{"formula": "WRu6Al5 intermetallic", "sg": "Cmmm, no. 65", "xc": "r²SCAN", "net magnetic moment μ [μ_B/atom]": 0.00}